compound & space group & functional & result \\
\hline
Ti5O2 & C2/m & r²SCAN & volume 13 Å³ per atom \\
Ca3Si2O7 (tricalcium disilicate) & P2_1/c & r2SCAN with the gap of HSE06, with independent particles & thin-film extinction coefficient (k) at λ = 193 nm 0.00; Re(ñ) of the film at 193 nm 1.89 \\